r2SCAN+SOC gives CaAu7 in Fm-3m a density of states within about 0.4 eV of the Fermi level of 0.329 states/eV per atom.
r²SCAN gives PtPdNi2Si2Ge2 in Pm a density of states within about 0.4 eV of the Fermi level of 0.309 states/eV per atom and an energy of mixing from PtPdNi2Ge4 and PtPdNi2Si4 in the Pm structure of 11.42 meV/atom.
HSE06 predicts that Ca2MgRh3 in P63/mmc has a density of states within about 0.4 eV of the Fermi level of 0.446 states/eV per atom.
HSE06 gives a neutral lutetium antisite on the iridium site in Lu2Ir2O7 pyrochlore (44-atom simulation cell) a density of states within about 0.4 eV of the Fermi level of 0.263 states/eV per atom.